Computed values

optB88-vdW//rev-vdW-DF2 predicts that the reaction 1/2 [NiCl2]2(g) + 3/4 Si2H6(g) → NiSi(s) + 1/2 SiCl4(g) + 9/4 H2(g) (remark: this method missed its lab check, putting depositions too far uphill) has an electronic reaction energy of -3.51 eV, a reaction free energy with each gas at 1 bar (200 °C) of -4.03 eV, a reaction free energy with each gas at 1 bar (300 °C) of -4.12 eV and a reaction free energy with each gas at 1 bar (400 °C) of -4.22 eV.

RPBE//rev-vdW-DF2 gives the reaction Ru(PhEt)(chd)(g) + 10 H2(g) → Ru(s) + C6H6(g) + 8 CH4(g) (PhEt: ethylbenzene, chd: 1,3-cyclohexadiene) (remark: this method missed its lab check, putting depositions too far uphill) an electronic reaction energy of -9.87 eV, a reaction free energy with each gas at 1 bar (200 °C) of -8.01 eV, a reaction free energy with each gas at 1 bar (300 °C) of -7.90 eV and a reaction free energy with each gas at 1 bar (400 °C) of -7.76 eV.

rev-vdW-DF2 predicts that the reaction Mo(PhMe)2(g) + 3 NH3(g) → Mo(s) + 11/2 C2H4(g) + 3 HCN(g) (remark: this method missed its lab check, putting depositions too far uphill) has an electronic reaction energy of 7.46 eV, a reaction free energy with each gas at 1 bar (200 °C) of 3.04 eV, a reaction free energy with each gas at 1 bar (300 °C) of 2.22 eV and a reaction free energy with each gas at 1 bar (400 °C) of 1.42 eV.

rev-vdW-DF2 predicts that the reaction Rh(EtCp)(chd)(g) + 9/2 CH3CH(CH3)OH(g) → Rh(s) + 9/2 CH3C(CH3)O(g) + 13/2 C2H4(g) (chd: 1,3-cyclohexadiene) (remark: this method missed its lab check, putting depositions too far uphill) has an electronic reaction energy of 4.89 eV, a reaction free energy with each gas at 1 bar (200 °C) of -0.64 eV, a reaction free energy with each gas at 1 bar (300 °C) of -1.65 eV and a reaction free energy with each gas at 1 bar (400 °C) of -2.66 eV.

r2SCAN+rVV10//rev-vdW-DF2 predicts that the reaction 7 AlH3(N(CH3)3)(g) + TiF4(g) → Al3Ti(s) + 4 AlH2F(g) + 7 N(CH3)3(g) + 13/2 H2(g) (remark: this method missed its lab check, putting depositions too far uphill) has an electronic reaction energy of 3.09 eV, a reaction free energy with each gas at 1 bar (200 °C) of -3.41 eV, a reaction free energy with each gas at 1 bar (300 °C) of -4.64 eV and a reaction free energy with each gas at 1 bar (400 °C) of -5.88 eV.

r2SCAN+rVV10//rev-vdW-DF2 gives the reaction Cu(P(CH3)3)Cp(g) + 3 AlH3(N(CH3)3)(g) → CuAl2(s) + AlCp(g) + 3 N(CH3)3(g) + P(CH3)3(g) + 9/2 H2(g) (remark: this method missed its lab check, putting depositions too far uphill) an electronic reaction energy of 0.29 eV, a reaction free energy with each gas at 1 bar (200 °C) of -3.12 eV, a reaction free energy with each gas at 1 bar (300 °C) of -3.77 eV and a reaction free energy with each gas at 1 bar (400 °C) of -4.43 eV.

RPBE//rev-vdW-DF2 gives the reaction Co(Me-amd)2(g) → Co(s) + 2 CH3CN(g) + C2H4(g) + 2 HCN(g) + 3 H2(g) (Me-amd: N,N'-dimethylacetamidinate) (remark: this method missed its lab check, putting depositions too far uphill) an electronic reaction energy of 3.56 eV, a reaction free energy with each gas at 1 bar (200 °C) of -2.07 eV, a reaction free energy with each gas at 1 bar (300 °C) of -3.03 eV and a reaction free energy with each gas at 1 bar (400 °C) of -4.00 eV.

r2SCAN+rVV10//rev-vdW-DF2 predicts that the reaction 3 Ir(C2H4)2Cp(g) + SiHCl3(g) + 5/2 H2(g) → Ir3Si(s) + 3 CpH(g) + 6 C2H4(g) + 3 HCl(g) (remark: this method missed its lab check, putting depositions too far uphill) has an electronic reaction energy of 0.95 eV, a reaction free energy with each gas at 1 bar (200 °C) of -3.50 eV, a reaction free energy with each gas at 1 bar (300 °C) of -4.40 eV and a reaction free energy with each gas at 1 bar (400 °C) of -5.27 eV.

RPBE//rev-vdW-DF2 predicts that the reaction Ir(acac)3(g) + 9/2 CH3CH(CH3)OH(g) → Ir(s) + 9/2 CH3C(CH3)O(g) + 6 CH3CHO(g) + 3/2 C2H4(g) (acac: acetylacetonate) (remark: this method missed its lab check, putting depositions too far uphill) has an electronic reaction energy of 2.30 eV, a reaction free energy with each gas at 1 bar (200 °C) of -4.45 eV, a reaction free energy with each gas at 1 bar (300 °C) of -5.68 eV and a reaction free energy with each gas at 1 bar (400 °C) of -6.90 eV.

optB88-vdW//rev-vdW-DF2 predicts that the reaction Rh(acac)(CO)2(g) + 2 SiH2Cl2(g) → RhSi(s) + CH3CCH(g) + SiCl2(g) + CH2CO(g) + 2 CO(g) + 1/2 H2(g) + 2 HCl(g) + H2O(g) (acac: acetylacetonate) (remark: this method missed its lab check, putting depositions too far uphill) has an electronic reaction energy of 5.88 eV, a reaction free energy with each gas at 1 bar (200 °C) of 1.63 eV, a reaction free energy with each gas at 1 bar (300 °C) of 0.82 eV and a reaction free energy with each gas at 1 bar (400 °C) of 0.02 eV.

rev-vdW-DF2 predicts that the reaction 5/6 [Al(N(CH3)2)3]2(g) + 1/2 [CoCl2]2(g) → CoAl(s) + 2/3 AlCl3(g) + 5 CH3NCH2(g) + 5/2 H2(g) (remark: this method missed its lab check, putting depositions too far uphill) has an electronic reaction energy of 4.89 eV, a reaction free energy with each gas at 1 bar (200 °C) of -0.96 eV, a reaction free energy with each gas at 1 bar (300 °C) of -1.98 eV and a reaction free energy with each gas at 1 bar (400 °C) of -3.01 eV.

RPBE//rev-vdW-DF2 predicts that the reaction 11 Al(CH3CH(CH2)CH3)3(g) + 2 Rh(C2H4)2Cp(g) → Rh2Al9(s) + 2 AlCp(g) + 33 CH3C(CH2)CH3(g) + 4 C2H4(g) + 33/2 H2(g) (remark: this method missed its lab check, putting depositions too far uphill) has an electronic reaction energy of 11.18 eV, a reaction free energy with each gas at 1 bar (200 °C) of -23.68 eV, a reaction free energy with each gas at 1 bar (300 °C) of -29.89 eV and a reaction free energy with each gas at 1 bar (400 °C) of -36.12 eV.

r2SCAN+rVV10//rev-vdW-DF2 gives the reaction 2 TaCl5(g) + 11 Al(CH3)3(g) → Ta2Al(s) + 10 Al(CH3)2Cl(g) + 13 CH3(g) (remark: this method missed its lab check, putting depositions too far uphill) an electronic reaction energy of 16.20 eV, a reaction free energy with each gas at 1 bar (200 °C) of 8.35 eV, a reaction free energy with each gas at 1 bar (300 °C) of 6.93 eV and a reaction free energy with each gas at 1 bar (400 °C) of 5.54 eV.

rev-vdW-DF2 predicts that the reaction 10 Mo(s) + (CH3)3CNH2(g) → 4 Mo2C(s) + Mo2N(s) + 11/2 H2(g) (remark: not checked against measurements) has an electronic reaction energy of -1.01 eV, a reaction free energy with each gas at 1 bar (200 °C) of -4.74 eV, a reaction free energy with each gas at 1 bar (300 °C) of -5.25 eV and a reaction free energy with each gas at 1 bar (400 °C) of -5.78 eV.

r2SCAN+rVV10//rev-vdW-DF2 gives the net ALD reaction Mo(PF3)6(g) + 2 SiH4(g) → MoSi2(s) + 4 H2(g) + 6 PF3(g) (remark: this method missed its lab check, putting depositions too far uphill) an electronic reaction energy of 2.53 eV, a reaction free energy with each gas at 1 bar (200 °C) of -2.86 eV, a reaction free energy with each gas at 1 bar (300 °C) of -3.87 eV and a reaction free energy with each gas at 1 bar (400 °C) of -4.87 eV.

optB88-vdW//rev-vdW-DF2 predicts that the reaction TaBr5(g) + 9 SiH2I2(g) → TaSi2(s) + 9/2 SiI4(g) + 5/2 SiBr2(g) + 9 H2(g) (remark: this method missed its lab check, putting depositions too far uphill) has an electronic reaction energy of 2.20 eV, a reaction free energy with each gas at 1 bar (200 °C) of -0.87 eV, a reaction free energy with each gas at 1 bar (300 °C) of -1.43 eV and a reaction free energy with each gas at 1 bar (400 °C) of -2.01 eV.

RPBE//rev-vdW-DF2 gives the reaction 2 NiAl(s) + AlH(CH3)2(g) → Ni2Al3(s) + 1/4 C(s) + 7/4 CH4(g) (remark: this method missed its lab check, putting depositions too far uphill) an electronic reaction energy of -1.93 eV, a reaction free energy with each gas at 1 bar (200 °C) of -1.87 eV, a reaction free energy with each gas at 1 bar (300 °C) of -1.88 eV and a reaction free energy with each gas at 1 bar (400 °C) of -1.88 eV.

RPBE//rev-vdW-DF2 predicts that the reaction Co(iPr-dad)2(g) + SiH3N(CH3)2(g) → CoSi(s) + 2 CH3CH(CH3)NCCHNC(CH3)CH3(g) + CH3NCH2(g) + 4 H2(g) (iPr-dad: 1,4-diisopropyl-1,4-diazabutadiene) (remark: this method missed its lab check, putting depositions too far uphill) has an electronic reaction energy of 2.51 eV, a reaction free energy with each gas at 1 bar (200 °C) of -1.81 eV, a reaction free energy with each gas at 1 bar (300 °C) of -2.56 eV and a reaction free energy with each gas at 1 bar (400 °C) of -3.31 eV.

r2SCAN+rVV10//rev-vdW-DF2 gives the reaction 3/2 Co(s) + O2(g) → 1/2 Co3O4(s) (remark: not checked against measurements) an electronic reaction energy of -5.02 eV, a reaction free energy with each gas at 1 bar (200 °C) of -4.02 eV, a reaction free energy with each gas at 1 bar (300 °C) of -3.82 eV and a reaction free energy with each gas at 1 bar (400 °C) of -3.63 eV.

rev-vdW-DF2 predicts that the reaction Sc(MeCp)3(g) + 3 Al(CH3CH(CH2)CH3)3(g) → Al3Sc(s) + 3 cyclo[C(CH2)CHCHCHCH](g) + 9 CH3C(CH2)CH3(g) + 6 H2(g) (remark: this method missed its lab check, putting depositions too far uphill) has an electronic reaction energy of 11.64 eV, a reaction free energy with each gas at 1 bar (200 °C) of 0.11 eV, a reaction free energy with each gas at 1 bar (300 °C) of -1.92 eV and a reaction free energy with each gas at 1 bar (400 °C) of -3.95 eV.

r2SCAN+rVV10//rev-vdW-DF2 gives the reaction WBr5(g) + 9/2 SiH4(g) → WSi2(s) + 5/2 SiBr2(g) + 9 H2(g) (remark: this method missed its lab check, putting depositions too far uphill) an electronic reaction energy of -0.22 eV, a reaction free energy with each gas at 1 bar (200 °C) of -3.94 eV, a reaction free energy with each gas at 1 bar (300 °C) of -4.64 eV and a reaction free energy with each gas at 1 bar (400 °C) of -5.36 eV.

RPBE//rev-vdW-DF2 predicts that the reaction 13/5 Al(CH3CH(CH2)CH3)3(g) + Ni(CH2CHCH2)Cp(g) → NiAl(s) + 8/5 AlCp(g) + 39/5 CH3C(CH2)CH3(g) + 49/10 H2(g) (remark: this method missed its lab check, putting depositions too far uphill) has an electronic reaction energy of 3.23 eV, a reaction free energy with each gas at 1 bar (200 °C) of -5.45 eV, a reaction free energy with each gas at 1 bar (300 °C) of -6.98 eV and a reaction free energy with each gas at 1 bar (400 °C) of -8.52 eV.

r2SCAN+rVV10//rev-vdW-DF2 gives the reaction 9/2 [Cu(Me-amd)]2(g) + 9 [Al(CH3)2Cl]2(g) → Cu9Al4(s) + 9 Al(Me-amd)Cl2(g) + 5 Al(CH3)3(g) + 21 CH3(g) (Me-amd: N,N'-dimethylacetamidinate) (remark: this method missed its lab check, putting depositions too far uphill) an electronic reaction energy of 24.39 eV, a reaction free energy with each gas at 1 bar (200 °C) of 5.54 eV, a reaction free energy with each gas at 1 bar (300 °C) of 2.09 eV and a reaction free energy with each gas at 1 bar (400 °C) of -1.31 eV.

RPBE//rev-vdW-DF2 predicts that the reaction Rh(CH2CHCH2)3(g) + Al(C2H5)3(g) → RhAl(s) + 5/2 CH3CHCH2(g) + 15/4 C2H4(g) (remark: this method missed its lab check, putting depositions too far uphill) has an electronic reaction energy of -1.90 eV, a reaction free energy with each gas at 1 bar (200 °C) of -5.23 eV, a reaction free energy with each gas at 1 bar (300 °C) of -5.88 eV and a reaction free energy with each gas at 1 bar (400 °C) of -6.51 eV.

rev-vdW-DF2 gives the reaction NbBr5(g) + Si2Cl6(g) + 11/2 H2(g) → NbSi2(s) + 5 HBr(g) + 6 HCl(g) (remark: this method missed its lab check, putting depositions too far uphill) an electronic reaction energy of 6.37 eV, a reaction free energy with each gas at 1 bar (200 °C) of 3.77 eV, a reaction free energy with each gas at 1 bar (300 °C) of 3.25 eV and a reaction free energy with each gas at 1 bar (400 °C) of 2.74 eV.

rev-vdW-DF2 gives the reaction 2 TiSi(s) + SiH2Cl2(g) → 3/2 TiSi2(s) + 1/2 TiCl4(g) + H2(g) (remark: this method missed its lab check, putting depositions too far uphill) an electronic reaction energy of -0.42 eV, a reaction free energy with each gas at 1 bar (200 °C) of -0.69 eV, a reaction free energy with each gas at 1 bar (300 °C) of -0.74 eV and a reaction free energy with each gas at 1 bar (400 °C) of -0.79 eV.

r2SCAN+rVV10//rev-vdW-DF2 gives the reaction 5 Nb(CH3)3Cl2(g) + 3 SiCl4(g) + 37/2 H2(g) → Nb5Si3(s) + 15 CH4(g) + 22 HCl(g) (remark: this method missed its lab check, putting depositions too far uphill) an electronic reaction energy of -2.27 eV, a reaction free energy with each gas at 1 bar (200 °C) of -7.07 eV, a reaction free energy with each gas at 1 bar (300 °C) of -8.33 eV and a reaction free energy with each gas at 1 bar (400 °C) of -9.51 eV.

RPBE//rev-vdW-DF2 gives TiSi2 deposition via TiF4(g) + 3 SiH3CH3(g) → TiSi2(s) + SiF4(g) + 3 H2(g) + 3 CH4(g) (remark: this method missed its lab check, putting depositions too far uphill) an electronic reaction energy of -1.48 eV, a reaction free energy with each gas at 1 bar (200 °C) of -2.59 eV, a reaction free energy with each gas at 1 bar (300 °C) of -2.83 eV and a reaction free energy with each gas at 1 bar (400 °C) of -3.08 eV.

optB88-vdW//rev-vdW-DF2 predicts that the reaction Ru(Me-amd)2(CO)2(g) + SiH3N(CH3)2(g) → RuSi(s) + 2 CH3NCCH2(g) + CH3NCH2(g) + 2 HCN(g) + 2 CO(g) + 5 H2(g) (Me-amd: N,N'-dimethylacetamidinate) (remark: this method missed its lab check, putting depositions too far uphill) has an electronic reaction energy of 9.15 eV, a reaction free energy with each gas at 1 bar (200 °C) of 1.14 eV, a reaction free energy with each gas at 1 bar (300 °C) of -0.25 eV and a reaction free energy with each gas at 1 bar (400 °C) of -1.65 eV.

r2SCAN+rVV10//rev-vdW-DF2 predicts that the reaction 10/3 Al3Ti(s) + TiCl4(g) → 13/3 TiAl2(s) + 2/3 [AlCl3]2(g) (remark: this method missed its lab check, putting depositions too far uphill) has an electronic reaction energy of -0.46 eV, a reaction free energy with each gas at 1 bar (200 °C) of -0.17 eV, a reaction free energy with each gas at 1 bar (300 °C) of -0.12 eV and a reaction free energy with each gas at 1 bar (400 °C) of -0.07 eV.

rev-vdW-DF2 predicts that the reaction 1.321 MoSi2(s) + MoCl5(g) → 0.4643 Mo5Si3(s) + 5/4 SiCl4(g) (remark: this method missed its lab check, putting depositions too far uphill) has an electronic reaction energy of -2.58 eV, a reaction free energy with each gas at 1 bar (200 °C) of -2.65 eV, a reaction free energy with each gas at 1 bar (300 °C) of -2.66 eV and a reaction free energy with each gas at 1 bar (400 °C) of -2.68 eV.

r2SCAN+rVV10//rev-vdW-DF2 gives the reaction Co(CO)4(g) → Co(s) + 2 C(s) + 2 CO2(g) (remark: this method missed its lab check, putting depositions too far uphill) an electronic reaction energy of -2.86 eV, a reaction free energy with each gas at 1 bar (200 °C) of -2.93 eV, a reaction free energy with each gas at 1 bar (300 °C) of -2.95 eV and a reaction free energy with each gas at 1 bar (400 °C) of -2.97 eV.